formula, symmetry, case, theory, spin population summed over all Fe atoms [electrons], spin population summed over all Ga atoms [electrons], spin population summed over all N atoms [electrons], spin population summed over all Sc atoms [electrons]
wurtzite GaN, P63mc, "Fe on Ga's site next to Sc on Ga's site, charge 0, spin 5/2, about C1 symmetry", PBEsol on HSE06 geometries, 3.80, 0.17, 0.99, 0.04